Calculated properties

When a carbon–hydrogen defect pair (C_O–H_i) in monoclinic HfO2 (No. 14) (on the O site with 3 Hf neighbours at a mean 2.08 Å, net spin 0 μB at charge +3 and 1 μB at charge +2, in a metastable form at charge +2) is calculated with hybrid DFT (HSE06) (remark: it has rearranged away from the named sites; one charge is never the lowest (negative U)), the (2+/3+) level relative to the valence band maximum is 4.61 eV and the (2+/3+) level's depth below the conduction band minimum is 1.11 eV.

We ran DFT (r2SCAN) on an O atom (bonded to 1 In and 3 Zn; 2.77 Å from the defect) at an O vacancy holding one H (charge -1; as H on metal; the missing O was bonded to 1 In, 1 Ga and 1 Zn; nearest metals Zn at 1.8 Å, In at 2.4 Å, Ga at 2.8 Å, In at 2.9 Å and Zn at 3.0 Å) in amorphous InGaZnO4 of low density (5.53 g/cm³) (remark: such values missed their lab check; a learned potential made the glass; metals trap two of the electrons, and in HSE06 such forms are almost never as stable as charge +1; includes a lasting rearrangement of the glass) and found that its ¹⁷O quadrupolar coupling constant C_Q is 1.69 MHz and its quadrupole asymmetry parameter η is 0.72.

When the gas-phase dissociation ZnMe(SiMe3) → Zn(SiMe3) + CH3 is calculated with B2GP-PLYP-D3(BJ)//ωB97X-D3(BJ) (remark: not checked against measurements), the bond dissociation energy at 0 K is 2.88 eV.

We ran DFT (r2SCAN) on an N DB (backed by 2 Si) near the Si(110)/nitrided SiO2 interface (0.3 Å into the amorphous SiO2 from interface 2, total charge +1, reaction: N-H → bare N + H in a nearby bond) (remark: one path at one site in one model; a carrier stays in the bands, so the reacting atoms have another charge; not checked against measurements) and found that its forward energy barrier is 3.03 eV, its reverse reaction barrier is 0.98 eV and its reaction energy (negative = exothermic) is 2.05 eV.